{"formula": "Ti4SiC2Sb", "sg": "P-6m2", "case": "(11-20) surface, 6.2 Å film", "xc": "PBEsol", "electronic DOS in a window of about ±0.2 eV centered on the Fermi energy [states/eV per atom]": 0.647}
{"formula": "NbW4CrN6", "sg": "P-6m2", "case": "neutral W vacancy (site 2 of 2), 48-atom cell, from the pure elements", "xc": "r2SCAN", "remark": "not the ground state; doubtful: it includes the strain energy of another functional's geometry", "E_form [eV]": -1.41}